Simulation summary

1. monoclinic Rb2ZnI4 in P21/m, monoclinic: r²SCAN+rVV10 shear modulus 4.5 GPa, Young's modulus 12.0 GPa, Poisson ratio 0.33, density 4.19 g/cm³, hydrostatic bulk modulus 11.5 GPa, universal anisotropy index 4.7
2. ZnInGa2 in P4/mmm: r2SCAN meta-GGA shear modulus 5.3 GPa, Young's modulus 15.4 GPa, Poisson ratio 0.45, density 6.92 g/cm³, hydrostatic bulk modulus 53.7 GPa, universal anisotropy index 0.58